* alpha-quartz SiO$_{2}$ (space group P3$_{2}$21, #154), S substituting for O neighboring a native O interstitial ($\mathrm{S_{O}}$–$\mathrm{O_{i}}$), charge 0, atom: S with 1 O at 1.69 Å and 1 Si at 2.07 Å, part of the defect: PBEsol ΔSCF on r2SCAN geometries (remark: such values missed their lab check, which had only other elements) S 2p binding energy minus that of sulfur substituting for oxygen in charge state 0 1.15 eV